Sr₂GeMnO₆ (P3̄m1) was studied in MACE-MPA-0 (machine-learned potential) (remark: not the ground state), where its volume per atom equals 13 A^3/atom.